r2SCAN+SOC predicts that C14H14AgClN4O6 [C2/c, monoclinic] has a valence-band spin splitting of 0.00 meV, an α (VB spin splitting) of 0.00 eV Å, a SOC-induced conduction-band spin splitting of 0.00 meV and a spin-splitting parameter α of the conduction band of 0.00 eV Å.

r2SCAN+SOC predicts that PbS [P63mc] has a valence-band spin splitting of 130 meV, a SOC-induced conduction-band spin splitting of 8 meV and a spin-splitting parameter α of the conduction band of 0.36 eV Å.